amorphous Ga-Zn oxide (Ga:Zn = 1:1), Ga atom (bonded to 4 O; 2.68 Å from the defect) at an O vacancy holding one H (charge +1; as H on metal; the missing O was bonded to 3 Ga; nearest metals Ga at 1.7 Å, Ga at 2.0 Å, Ga at 2.7 Å, Zn at 3.2 Å and Zn at 3.2 Å); r2SCAN (remark: not checked against measurements; a learned potential made the glass; without the cell's charged background, about 0.2 eV higher per unit of positive charge; with the core hole its sign may differ); initial-state Ga 1s binding-energy shift (relative to its element's mean in the defect-free film): 0.03 eV; initial-state Ga 1s binding-energy shift (relative to the same atom without the defect): -0.15 eV
In-Zn-O in the amorphous phase (In:Zn at. ratio 1:2), O atom (bonded to 1 In and 3 Zn; 2.64 Å from the defect) (the higher in shift of 2 such) at an O vacancy holding one H (charge -1; as H on metal; the missing O was bonded to 2 In and 2 Zn; nearest metals Zn at 1.9 Å, Zn at 2.0 Å, In at 2.2 Å, In at 2.4 Å and Zn at 3.3 Å); r2SCAN (remark: not checked against measurements; a learned potential made the glass; it may ionize in a larger cell; metals trap two of the electrons, and in HSE06 such forms are almost never as stable as charge +1; without the cell's charged background, about 0.2 eV higher per unit of positive charge; with the core hole its sign may differ); initial-state O 1s binding-energy shift (relative to its element's mean in the defect-free film): -0.03 eV; initial-state O 1s binding-energy shift (relative to the same atom without the defect): -0.10 eV
reaction WCp2* → W(cyclo[CCHCHCHCH])(Cp)* + H* on W(110); optB88-vdW//rev-vdW-DF2 (remark: the same calculation in rev-vdW-DF2 missed its lab check); activation barrier from the adsorbed reactant: 0.42 eV
Mo(NH2)F2 adsorbed on the Mo/N-terminated (001) surface of β-Mo2N; rev-vdW-DF2 (remark: this method missed its lab check); formation energy (against Mo(s), HF(g), NH3(g) and H2(g)): -3.19 eV